DFT results

r2SCAN gives La5AuSn3 in P63/mcm an EFG tensor eigenvalue Vzz for Au of -1.98 ×10²¹ V/m², an Au quadrupolar asymmetry parameter ηQ of 0.00, a magnitude of the Au quadrupole coupling constant of 26.2 MHz and a highest nuclear quadrupole resonance frequency of gold of 13.1 MHz.

r2SCAN predicts that a film of V3Sr on a-SiO2 (remark: a learned potential made the glass; the effective work function missed its lab check) has an unrelaxed W_sep of 2.118 J/m2.